Calculated properties

Calculations on La on Hf's site next to Mg on Hf's site in HfZrO4 in Pc (polar orthorhombic phase, Hf and Zr in alternate (001) planes, charge 0, spin 1/2, about C1 symmetry, nucleus: Mg with 6 O at 2.00 to 2.27 Å, part of the defect, 3.09 Å from the atom with the most spin) with HSE06 (remark: a lower, rearranged state exists; the isotropic part lacks core polarization) yield a ²⁵Mg A-tensor eigenvalue closest to zero of 0.04 MHz, a ²⁵Mg HFC principal component Aii (middle in magnitude) of 0.41 MHz and a largest-magnitude principal value of the ²⁵Mg hyperfine tensor of 0.42 MHz. Calculations on a Mg_B-N_B pair in h-boron nitride (at the measured lattice, charge +2, spin 1/2, about C1 symmetry, nucleus: Mg with 4 N at 1.94 to 2.11 Å, part of the defect, 1.97 Å from the atom with the most spin) with HSE06 (remark: the isotropic part lacks core polarization) yield a ²⁵Mg A-tensor eigenvalue closest to zero of 6.24 MHz, a ²⁵Mg HFC principal component Aii (middle in magnitude) of 8.04 MHz and a largest-magnitude principal value of the ²⁵Mg hyperfine tensor of 8.28 MHz.